Formula	System	Method	Remark	Estimated outward kinetic energy Ek retained by SiCl after ejection by a recoil of 9.227 eV [eV]	Estimated outward kinetic energy Ek retained by SiCl after ejection by a recoil of 9.757 eV [eV]	Estimated outward kinetic energy Ek retained by SiCl after ejection by a recoil of 10.91 eV [eV]
bare buckled-dimer Si(100)-p(2×2) + Cl (1.7 nm⁻²)	recoil ejection of SiCl from the surface, center-of-mass impulse on SiCl along the outward normal, with its Si atom 1.93 Å below the highest atom and 3 Si-Si bonds to the substrate, cell area 1.18 nm², T = 0 K	r2SCAN molecular dynamics	not checked against measurements	0.35	1.74	3.33